First-principles data

| Formula | Symmetry | Case | Method | Net magnetic moment [μB per atom] |
|---|---|---|---|---|
| Mn3Sn | - | (0001) film, about 8 Å thick, with Ti for the outermost Mn | r²SCAN | 0.80 |
| Ni3Fe | - | (111) film, about 8 Å thick, with Pd for the outermost Ni | PBEsol | 1.07 |
| Cu3Au-type Ni3Pt | - | (1 1 1) surface, 4.2 Å thick | LDA | 0.64 |
| NiCo3 | #123 | (1 1 0) surface, 3.4 Å thick | PBEsol | 1.54 |